- AlInO3 [R3c]: DFT (PBE) CBM effective mass 0.29 m_0
- yttrium orthoniobate [P4/nbm, #125]: RPBE CBM effective mass 3.53 m_0
- VReS₄, 2D sheet, -1% biaxial strain in its plane: AM05 (remark: doubtful) CBM effective mass 0.63 m_0
- Al$_{4}$As$_{3}$Ga$_{2}$Sb$_{3}$ [Cm, #8], under biaxial strain of +1.5% in the (100) plane: DFT (PBEsol) CBM effective mass 0.06 m_0
- cubic double perovskite MgO$_{6}$Sr$_{2}$Te [Fm-3m, #225]: DFT (PBEsol) CBM effective mass 0.37 m_0
- Al$_{2}$BiLaO$_{6}$ [P4/nbm, #125]: DFT (PBEsol) CBM effective mass 0.59 m_0
- GeHfO$_{8}$Si$_{2}$ [Pmmm, #47]: DFT (r2SCAN) CBM effective mass 0.59 m_0
- HfO$_{8}$SiZr$_{2}$ [I-4, #82], under an applied pressure of 20 GPa: GLLB-SC CBM effective mass 1.46 m_0